DFT results

crystal, symmetry, theory, result
CsCu3TiS4, P21/m, r2SCAN meta-GGA, mean Bader basin volume (Cs) 38.8 Å³; mean Bader basin volume (Cu) 13.1 Å³; mean Bader basin volume (Ti) 9.8 Å³; mean Bader basin volume (S) 28.8 Å³
NaEuPt2P2, P63/mmc, r2SCAN meta-GGA, plasma frequency 4.64 eV; rms Fermi velocity 4.55 ×10⁵ m/s; resistivity times mean free path 13.9 ×10⁻¹⁶ Ω m²; lowest plasma frequency 2.11 eV; highest plasma frequency 5.49 eV; resistivity times mean free path along best axis 10.8 ×10⁻¹⁶ Ω m²